Calculated properties

zinc-blende ZnSe (space group F-43m), As on Zn's site, charge +1, no free-carrier scattering; r²SCAN + T-matrix and Boltzmann transport (remark: this method missed its lab check on dopants that give free carriers; the defect's scattering is probably a little low); 300 K lattice thermal conductivity at a defect density of 1E17 cm-3 18.2 W/(m·K); κ_lat(300 K) at a defect concentration of 1×10¹⁸ cm⁻³ 18.0 W/(m·K); phonon thermal conductivity at 300 K and a defect density of 1 × 10¹⁹ cm⁻³ 16.4 W/(m·K); lattice thermal conductivity at 300 K for a defect concentration of 1 × 10²⁰ cm⁻³ 10.8 W/(m·K); lattice thermal conductivity κ_L (300 K, 1e21 defects/cm³) 4.63 W/(m·K)
SiH3Cl(ads) → SiH3(ads) + Cl(ads) on tetragonal WSi2(112) (Si termination, Si precoverage 14.5 nm⁻²), 1.24 nm² of surface per periodic cell; harmonic transition-state theory on rev-vdW-DF2 (remark: this method missed its lab check on clean surfaces' barriers; the search may have missed a lower arrangement of the layer); common logarithm of the reaction probability per molecule striking the surface from the gas at 300 °C -3.3
bare tetragonal SrTiO3(001), SrO-ended, ordered monolayer of the alcohol C10H5F17O (R-OH → RO* + H*, R = 1H,1H,2H,2H-perfluorodecyl, H* on a surface anion); rev-vdW-DF2 (remark: this kind of calculation missed its lab check); optimal packing density among 1.65, 2.2 and 3.3 (lowest energy per molecule) 1.65 molecules/nm²
H at an interstitial site in amorphous In-W-Zn oxide (In:W:Zn = 3:1:2 at. ratio), averaged across sites; HSE06 + transition-state theory with r²SCAN prefactors (remark: a learned potential made the glass; not checked against measurements); log₁₀ Γ (Γ in s⁻¹), minimum-barrier O-to-O proton hop, charge +1, T = 100 °C 4.2; log₁₀ Γ (Γ in s⁻¹), minimum-barrier O-to-O proton hop, charge +1, T = 250 °C 6.7; log₁₀ Γ (Γ in s⁻¹), minimum-barrier O-to-O proton hop, charge +1, T = 400 °C 8.1
indium zinc oxide (amorphous, 1 In per 2 Zn), In atom (neighbours O at 2.10, 2.16, 2.19, 2.20 and 2.23 Å; nearest metal Zn at 2.95 Å; 2.63 Å from the defect) at an O vacancy with one H 3.9 Å away (charge 0; as H on metal; the missing O was bonded to 1 In and 3 Zn; the metals nearest to the vacant site are In at 1.9 Å, Zn at 1.9 Å, In at 2.4 Å, In at 2.6 Å and Zn at 3.2 Å); HSE06 on r²SCAN geometries (remark: a learned potential made the glass; it may ionize in a larger cell; this form is never the stable one in HSE06); N_s↑ − N_s↓ in the atom's PAW sphere 0.002 electrons; p-projected spin density integrated over the atomic PAW sphere 0.001 electrons; spin-up minus spin-down d occupation in the atom's PAW sphere 0.001 electrons
As vacancy near the interface of Al2O3 on As-terminated GaAs(001), 3.6 Å into the GaAs from interface 1, the upper As-terminated (001) face of GaAs against Al2O3, at a site bonded to 4 Ga, Fermi level at the VBM of GaAs, against grey As; HISS (remark: one site in one model; not checked against measurements); formation energy (q = +3) 2.46 eV; formation energy (q = +2) 2.90 eV
gaseous BF(OH)2, name: fluorodihydroxyborane; binary-encounter-Bethe (BEB) theory on G0W0 levels//ωB97X-D3(BJ) (remark: this method missed its lab check); peak value of the total electron ionisation cross-section Q_ion 6.40 Å²
gas-phase dissociative electron attachment e⁻ + CoCl2(SMe2) → CoCl2⁻ + Me2S; CCSD(T)//ωB97X-D3(BJ) (remark: not checked against measurements); E_th (thermochemical, 0 K) -1.48 eV
Al2O3 on (001)-oriented Si, O atom (bonded to 1 Si at 1.80 Å and 2 Al at 1.84 to 1.95 Å; 1.8 Å from the defect's centre; 1.6 Å into the amorphous Al2O3 from the interface) at a Si dangling bond (backed by two Si and one O) (charge +1; 0.1 Å into the Si from the interface) in a stack; PBEsol ΔSCF on HSE06 geometries (remark: atoms' shifts narrowly missed their lab check; one small model of the interface); O 1s binding energy shift with respect to the same atom without the defect 2.03 eV; O 1s chemical shift due to initial-state effects, relative to the same atom in the defect-free system 2.70 eV; contribution of final-state screening to the oxygen 1s XPS shift compared with the same atom without the defect -0.67 eV
cobalt aluminide (CoAl) (space group No. 221), randomly placed interstitial C atoms, 2.8 per 100 host sites, ferromagnetic initial configuration; LDA on PBEsol geometries; N(E_F) 0.61 states/(eV atom)
bare (010)-oriented β-Ga2O3 surface, I atom (bonded to Ga of the surface) of reacted SiH2I2 (split into SiH2 (on O) and 2 × I (on Ga)), at a coverage of 0.73/nm²; PBEsol ΔSCF on r²SCAN+rVV10 geometries (remark: not checked against measurements; the surface is metastable, as it has a lower form; other products may be lower); ΔBE(I 3d5/2) vs. I bonded to Si in SiH2I2(g) -1.51 eV
amorphous La2Hf2O7, reaction Hf-O + HF → Hf-F + H-O of one molecule with one Hf-O bond, at one 2.3 Å bond picked as typical, with the attacked Hf bonded to 7 O, and the leaving O to 3 Hf and 2 La at angles of 80°, 93°, 99° and 159° to the bond; PBE0-D3(BJ) on r²SCAN+rVV10 geometries (remark: a learned potential made the glass); calculated supercell bandgap at the Γ point prior to insertion of the molecule 6.05 eV
aqueous conversion of [Ce(C10H12N2O8)(OH)]²⁻ (roughly pentagonal bipyramidal, doublet, ligand bound by 2 amine N and 4 carboxyl O) to [Ce(C10H12N2O8)(OH)(H2O)]²⁻ (dodecahedral, doublet, ligand bound by 2 amine N and 4 carboxyl O), balanced by liquid water; ligand, in any protonation state: ethylenediaminetetraacetate; r²SCAN-D4/SMD//B3LYP-D4 with no outer waters (remark: not checked against measurements; Ce's f orbital was held fixed, which can move it by several kJ/mol); standard ΔG at 25 °C 7.1 kJ mol⁻¹
substrate-free ZrO2 film with a thickness of 4 cation layers, cut parallel to the (010) plane of the polar Pca21 crystal, polarization along c, fluorine substituted for oxygen 2:1 on both surfaces, 2 O replaced per surface per 27 Å² cell; one-shot HSE06 on r²SCAN+rVV10 orbitals and geometries (remark: not checked against measurements; the bare film is only metastable; it may have no barrier to the lower form; only metastable); ΔE_rxn per O exchanged for 2 F (clean-slab reference, HF consumed, H2O formed, negative if favored) -2.263 eV; change in ionization potential relative to the bare film (from the bulk VBM, averaged over both surfaces) 1.23 eV
[As(C4H3O6)(OH)]- in aqueous media, trigonal pyramidal, singlet, ligand bound by 1 alcohol O and 1 carboxyl O, protonated at alcohol O; ligand, in any protonation state: L-tartrate; B3LYP-D4/C-PCM with no outer waters; harmonic frequency of the highest-energy normal mode 3501 cm⁻¹
amorphous In-Ga-Zn-O (In:Ga:Zn = 1:3:2), O atom (bonded to 1 In, 1 Ga and 2 Zn; 3.93 Å from the defect) at interstitial H (charge +1; as a hydroxyl; nearest metals Ga at 2.3 Å, Zn at 2.4 Å, Zn at 2.4 Å, Ga at 2.7 Å and Zn at 2.7 Å); DFT-r2SCAN (remark: not checked against measurements; a learned potential made the glass; without the cell's charged background, about 0.2 eV higher per unit of positive charge; with the core hole its sign may differ); initial-state O 1s core-level binding energy shift relative to the O average in the defect-free film 0.26 eV; O 1s BE shift (initial state only, same atom, defective minus pristine) -0.17 eV
indium zinc oxide (amorphous, 1 In per 5 Zn), O atom (neighbours Zn at 1.96 Å (which has 4 O), Zn at 1.97 Å (4 O), Zn at 2.02 Å (4 O), In at 2.15 Å (3 O); 3.09 Å from the defect) at an O vacancy holding one H (charge -1; as H on metal; the missing O was bonded to 2 In and 2 Zn; nearest metals Zn at 1.8 Å, Zn at 2.0 Å, In at 2.3 Å, In at 2.7 Å and Zn at 3.4 Å); LAK on r²SCAN geometries (remark: such values missed their lab check; a learned potential made the glass; it may ionize in a larger cell; metals trap two of the electrons, and in HSE06 such forms are almost never as stable as charge +1); ¹⁷O quadrupolar coupling constant C_Q 0.80 MHz; EFG tensor asymmetry 0.67
Sn in place of one Mo atom 2.4 Å below the Si-terminated hexagonal MoSi2(10-11) surface; r²SCAN+rVV10 on rescaled rev-vdW-DF2 geometries (remark: the same calculation in rev-vdW-DF2 missed its lab check on pure metals; metastable, as a structure with a displaced host atom lies over 1 eV lower); E_sub (Sn replacing Mo, solid α-Sn and solid Mo references) 4.87 eV; energy of segregation from the corresponding site 4.6 Å deep to this site (negative if favorable) -0.74 eV
Al(Me-amd)Cl2/Al3Sc(111) (Al/Sc termination), Me-amd: N,N'-dimethylacetamidinate; detailed balance with unit sticking on rev-vdW-DF2 (remark: this method missed its lab check on binding energies; a pose with a barely broken bond is lower; some starts fell apart, so it may be short-lived); log10 k_des(400 °C) in s⁻¹ 8.2
CH3CCHC* → CH2CCHC* + H* on Rh(100); rev-vdW-DF2; C-H separation at the saddle point for the dissociating bond 1.57 Å; abs(ν_imag) at the TS, rigid slab 850 cm⁻¹; net adsorbate charge at the transition state from Bader analysis -0.46 e; E_ZPE(TS) − E_ZPE(IS) -0.16 eV
rhombohedral Bi2Se3 (space group R-3m), I on Se's site, on the 6c site with 3 Bi neighbours at a mean 2.85 Å, with the pure elements as reservoirs; rev-vdW-DF2 with HSE06 band edges (remark: not checked against measurements); defect formation energy with E_F halfway between the VBM and CBM -0.04 eV; favoured charge state with the Fermi energy at the middle of the band gap 1 e
an As vacancy near the interface of pseudomorphic In0.5Ga0.5As on InP(001), 6.6 Å into the In0.5Ga0.5As from interface 1, at a site bonded to 2 Ga + 2 In; TASK (remark: one site in one model; one charge is only metastable; the same calculation in HSE06 missed its lab check); +3/+2 CTL relative to the In0.5Ga0.5As VBM -0.24 eV; +3/+1 CTL relative to the In0.5Ga0.5As VBM -0.51 eV; +2/+1 CTL relative to the In0.5Ga0.5As VBM -0.77 eV
amorphous In-Ga-Zn-O (In:Ga:Zn = 2:1:1), In atom (with a share of the trapped electrons; neighbours O at 2.19, 2.23, 2.25 and 2.26 Å; nearest metal Ga at 2.61 Å; 1.61 Å from the defect) at an O vacancy (charge 0; the missing O was bonded to 1 In and 2 Ga; nearest metals In at 1.6 Å, Ga at 1.7 Å, Ga at 2.2 Å, Zn at 3.4 Å and Zn at 3.5 Å); HSE06 ΔSCF on r²SCAN geometries (remark: not checked against measurements; a learned potential made the glass); In 3d chemical shift in binding energy, referenced to the average of all In sites in the defect-free film -0.11 eV
W on the Cu site at the CSL interface between Al-terminated θ-CuAl2(001) and N-terminated TaN(0001) in the WC structure, 1 solute per 1.08 nm², 3:15 surface unit cell match, twist angle 15°, TaN strain 0.1% and -3.7%; DFT-PBEsol (remark: the same calculation in r2SCAN missed its lab check; an idealized interface, with no sites tried inside the TaN; the fracture surfaces are metastable; a lower, rearranged form isn't counted; may depend strongly on the coverage; the conductor would break within itself first); Rice-Wang change in cleavage work per impurity atom (negative when embrittling), impurity left on the CuAl2 side of the cleaved interface -0.26 eV